Calculated properties

Within GGA-PBEsol, a neutral oxygen vacancy (5-fold site) in tetragonal Ba2CuWO6 (I4/mmm, #139) (30-atom cell, from the pure elements) (remark: doubtful) is found to have a formation energy of 3.05 eV. Within TM, neutral indium on the arsenic site (site 4 of 7) in triclinic In5Ga2As7 (P1, #1) (28-atom cell, from the pure elements) (remark: doubtful: it includes the strain energy of another functional's geometry) is found to have a formation energy of 2.23 eV. Within GGA-PBEsol, neutral ruthenium on the tungsten site in orthorhombic ordered Ta1.5Nb0.5WRu (Pmm2, #25) (32-atom cell, from the pure elements) is found to have a formation energy of -0.30 eV. A neutral Ga vacancy in SrPtGa (P-6m2) (24-atom cell, from the pure elements) was studied in SevenNet-0 (machine-learned potential), where its formation energy equals 1.56 eV. A neutral Ir vacancy (site 2 of 2) in MnIr3 (I4/mmm) (32-atom cell, Mn-rich) was studied in r²SCAN, where its formation energy equals 1.68 eV. A neutral Mo-on-Hf antisite in Hf2MoFe3 (R-3m) (24-atom cell, from the pure elements) was studied in r²SCAN (remark: not the ground state), where its formation energy equals 1.27 eV. A neutral Pt vacancy in Mg3Pt2PdGa3 (P31m) (27-atom cell, from the pure elements) was studied in OFR2 (remark: doubtful: it includes the strain energy of another functional's geometry), where its formation energy equals 2.14 eV. A neutral Ag vacancy (next to 7 Ag and 3 Sb) in BaAg3Sb2 (P-1) (24-atom cell, from the pure elements) was studied in GGA-PBEsol, where its formation energy equals 0.24 eV. A neutral Se vacancy (site 1 of 4) in a sheet of Pt3Se4Te2 (27-atom cell, from the pure elements) was studied in vdW-DF2 (remark: doubtful: it includes the strain energy of another functional's geometry), where its formation energy equals 1.20 eV. Within PET-OMat-S (machine-learned potential), a neutral Au vacancy in Ba3Au (Cmcm) (24-atom cell, Au-rich) is found to have a formation energy of 1.69 eV. Within PET-OMAD-S (machine-learned potential), a neutral Ti vacancy (site 2 of 5) in Ti7WCu8 (Amm2) (32-atom cell, from the pure elements) is found to have a formation energy of 2.91 eV. Within mBEEF, neutral interstitial niobium in triclinic Mg2Nb2O7 (P-1, #2) (44-atom cell, from the pure elements) (remark: doubtful: it includes the strain energy of another functional's geometry) is found to have a formation energy of 2.84 eV.